r²SCAN+rVV10 predicts that a neutral Sb atom on Si's site in Si(110):Cl (lateral cell area of 1.25 nm²) (remark: includes the strain of a crowded layer) has an avg. Sb-host bond length (top atomic layer) of 2.61 Å, an average Sb–host bond length for Sb in the second atomic layer of 2.58 Å, a bond length averaged over all bonds from a third-atomic-layer Sb atom to the host lattice of 2.58 Å, a mean length of the Sb atom's bonds to the host (in the fourth atomic layer) of 2.58 Å, an average Sb–host bond length for Sb in the sixth atomic layer of 2.57 Å and a mean length of the Sb atom's bonds to the host (in the top atomic layer, without that site's Cl) of 2.56 Å.